Calculated properties

1. pristine Co(0001), reaction Ru(chd)(CO)3 → Ru(chd)(CO)2* + CO* (Ru(chd)(CO)3 = tricarbonyl(1,3-cyclohexadiene)ruthenium), lateral cell area 0.84 nm², under 10 Pa of gas: transition-state theory on rev-vdW-DF2//r²SCAN+rVV10 (remark: this method missed its lab check on sticking probabilities; a lower path may exist; a structure isn't fully relaxed) log10 of the net rate per site in s⁻¹, ignoring competing reactions (150 °C) 4.2, log10 of the net rate per site in s⁻¹, ignoring competing reactions (250 °C) 4.1, log10 of the net rate per site in s⁻¹, ignoring competing reactions (350 °C) 4.1, log10 of the net rate per site in s⁻¹, ignoring competing reactions (450 °C) 4.1
2. pristine Ru(0001), triisobutylaluminium adsorbed on a full inhibitor layer of aniline (bound by aniline → C6H6N* + ½ H2; 1.9 per nm²), less one molecule per cell,, lateral cell area: 1.57 nm²: r²SCAN+rVV10 (remark: not checked against measurements) molecular adsorption energy (negative if bound) -2.39 eV
3. amorphous Si3N4 with 4.3 NH2 and 4.3 NH per nm², bis(ethylcyclopentadienyl)ruthenium adsorbed on a full inhibitor layer of (3-aminopropyl)triethoxysilane (bound by APTES → SiC9H22NO3* + H*; 1.7 per nm²), less one molecule per cell,, 1.16 nm² cell: ωB97M-V//r²SCAN+rVV10 (remark: not checked against measurements; one patch of a glass that a learned potential made; the slab has a lower form) molecular adsorption energy (negative if bound) -1.38 eV
4. hydroxylated (0001) surface of wurtzite ZnO with 5.6 bridging OH groups per nm², reaction MoCl5 → MoCl4* + Cl* at a full inhibitor layer of (dimethylamino)trimethylsilane (bound by SiMe3(NMe2) + H* → SiC3H9* + C2H7N; 2.8 per nm²), lateral cell area 1.44 nm², under 10 Pa of gas: transition-state theory on r²SCAN+rVV10 (remark: not checked against measurements; from a constrained structure, not a true saddle; in the adsorbed product the ligand only bridges to the surface; the polar slab has an unscreened field; the product can fall back, so it assumes a further step that takes 1 s; the top may be a constrained point on the way into the layer; with estimated vibrations) log10 of the net rate per site in s⁻¹, ignoring competing reactions (250 °C) -11.0, log10 of the net rate per site in s⁻¹, ignoring competing reactions (400 °C) -11.8, log10 of the net rate per site in s⁻¹, ignoring competing reactions (550 °C) -12.4